[r2SCAN] a-GaZnO (Ga:Zn = 1:2), O atom (bonded to 2 Ga and 1 Zn; to 3 Ga without the defect; 1.51 Å from the defect) at an O vacancy (charge +2; the missing O was bonded to 1 Ga and 2 Zn; nearest metals Zn at 1.8 Å, Ga at 1.9 Å, Zn at 2.2 Å, Ga at 3.1 Å and Zn at 3.4 Å) (remark: such values missed their lab check; a learned potential made the glass; includes a lasting rearrangement of the glass): quadrupole coupling C_Q of ¹⁷O = 5.90 MHz, field-gradient asymmetry η = 0.40